Formula; Symmetry; System; Method; Result; measured
Ba2InNbO6; Amm2; -; SevenNet-0 (machine-learned potential); "Hill-averaged shear modulus GH 51.74 GPa; E_VRH 132.5 GPa; Poisson's ratio (Hill) 0.280; speed of sound (longitudinal, polycrystalline) 5.192 km s⁻¹; speed of sound (shear waves, polycrystal) 2.869 km s⁻¹; Debye temperature ΘD from the average sound velocity 383.6 K"; -
Li2TaNbO6; R-3; -; SevenNet-l3i5 (machine-learned potential); "Hill-averaged shear modulus GH 85.05 GPa; E_VRH 211.6 GPa; C11 244.7 GPa; C12 58.93 GPa; C13 97.70 GPa; C33 244.4 GPa"; -
Fe; Im-3m; started as bcc; MEAM (force field); "Hill-averaged shear modulus GH 86.20 GPa; E_VRH 221.9 GPa; C11 242.3 GPa; C12 139.0 GPa; C44 121.5 GPa"; shear modulus 82 GPa (α bcc), Young's modulus 210 GPa (welded), C11 230 GPa (single crystal, 300 K), C12 140 GPa (α, 298 K), C44 116 GPa (α (ferrite), single crystal)
HfSi5C6; Pm; -; GFN1-xTB (tight binding); "Hill-averaged shear modulus GH 91.97 GPa; E_VRH 235.9 GPa"; -